{"formula": "La₃Si₂", "sg": "P4/mbm", "xc": "GGA-PBE", "DOS near EF (about ±0.4 eV) [states/eV per atom]": 1.047}
{"formula": "rock-salt BaSe", "sg": "Fm-3m", "case": "(110) surface, 9.4 Å film", "xc": "PBE+D3", "CBM depth below vacuum [eV]": 2.03, "expt.": "BaSe (cubic, Fm-3m): electron affinity = 0.95 eV (298 K)"}
{"formula": "ordered Sn₀.₇₅Ge₀.₂₅Te", "sg": "R3m", "case": "Oᵢ (q = 0), 32-atom cell", "xc": "r2SCAN+rVV10", "calculated largest eigenvalue gap in the neighborhood of the Fermi level [eV]": 0.243, "calculated highest occupied to lowest unoccupied eigenvalue gap [eV]": 0.000}
{"formula": "ordered Ge₀.₀₆₂₅Si₀.₉₃₇₅", "sg": "Cm", "xc": "GGA-PBE", "calculated largest eigenvalue gap in the neighborhood of the Fermi level [eV]": 0.232, "calculated highest occupied to lowest unoccupied eigenvalue gap [eV]": 0.232}
{"formula": "GaSe (gallium monoselenide)", "case": "Ga_Se (q = 0) in a sheet, 36-atom cell, Ga-rich", "xc": "GGA-PBEsol", "formation energy [eV]": 2.00}
{"formula": "MoO₃ (molybdic anhydride)", "sg": "P4/nmm", "xc": "GGA-PBE", "remark": "doubtful", "length of lattice vector c [Å]": 4.282}
{"formula": "wurtzite aluminum monophosphide", "xc": "r²SCAN", "unit-cell edge length a [Å]": 3.866, "length of lattice vector c [Å]": 6.353}
{"formula": "InGaAlN3", "sg": "P3m1", "case": "neutral In-on-Ga antisite, under -1.5% of biaxial strain in the (0001) plane (on the ordered crystal's own axes), 24-atom cell, from the pure elements", "xc": "GGA-PBEsol", "remark": "doubtful: it includes the strain energy of another functional's geometry", "formation energy [eV]": 1.27}
{"formula": "ordered Si₀.₈₇₅Ge₀.₁₂₅", "sg": "P4̄3m", "xc": "WC", "bulk modulus [GPa]": 88}
{"formula": "ScIn3O6", "sg": "R3", "case": "Pb substituting for In (site 3 of 3), 1 in 12", "xc": "r²SCAN", "remark": "doubtful: it includes the strain energy of another functional's geometry", "substitution energy E_sub [eV]": 2.63}
{"formula": "BiSbSe₂Te", "sg": "R3m", "case": "nanosheet, 2 layers", "xc": "HSE06@PBE", "remark": "doubtful", "CBM depth below vacuum [eV]": 4.14}
{"formula": "(010) ordered NiGe₀.₅Si₀.₅ surface", "sg": "Pmn2₁", "case": "10.5 Å film", "xc": "GGA-PBEsol", "DOS near EF (about ±0.2 eV) [states/eV per atom]": 0.429}
{"formula": "(001) rock-salt potassium fluoride surface", "case": "13.6 Å film", "xc": "HSE06@PBE", "E_vac − E_VBM [eV]": 7.79, "expt.": "KF (Fm-3m): ionisation energy = 10.44 eV (photoelectric threshold)"}
{"formula": "(010) AlIn₂Cu₃O₆ surface", "sg": "C2/m", "case": "14.4 Å film", "xc": "GGA-PBE", "specific surface energy [J m-2]": 0.94}
{"formula": "SnRbCsI₆", "sg": "F4̄3m", "xc": "GGA-PBEsol", "heat of formation [eV per atom]": -1.10}
{"formula": "Al₂InN₃", "sg": "Cm", "case": "C_N (site 2 of 6), 1 in 18", "xc": "GGA-PBEsol", "substitution energy E_sub [eV]": 4.32}